Computed values

Q: What does transition-state theory on rev-vdW-DF2//r2SCAN+rVV10 give for the reaction O-H* + Mo(PhEt)2 → O-Mo(PhEt)(PhEt·H)* (Mo(PhEt)2 = bis(ethylbenzene)molybdenum) at a full inhibitor layer of acetic acid (bound by AcOH + OH* → C2H3O2* + H2O; 3.4 per nm²), less one molecule per cell, on amorphous SiO2 with 4.1 OH per nm² (1.45 nm² cell, gas at 10 Pa) (remark: not checked against measurements; a structure isn't fully relaxed; an unconfirmed saddle; one patch of a glass that a learned potential made; the slab has a lower form; with estimated vibrations)?
A: The log10 of the rate constant of the reaction from the adsorbed state in s⁻¹ (250 °C) is -6.3.